Calculated properties

[r2SCAN+rVV10] strontium and hafnium co-doped zinc blende GaN, 8.33 at.% Sr and 8.33 at.% Hf on the cation sublattice, zero pressure, one Ga40Sr4Hf4N48 SQS: average Bader charge of Ga = 1.63 e, average Bader charge of Hf = 2.32 e, average Bader charge of Sr = 1.44 e, average Bader charge of N = -1.67 e
[r2SCAN+rVV10] planar-constrained hexagonal h-GaN with 16.7% of the cations replaced by Ca and 16.7% by Ti, in-plane cell vectors of the wurtzite phase's (0001) plane scaled by +2% biaxial strain, one special quasi-random Ga32Ca8Ti8N48 cell: average Bader charge of Ga = 1.66 e, average Bader charge of Ca = 1.42 e, average Bader charge of Ti = 2.04 e, average Bader charge of N = -1.68 e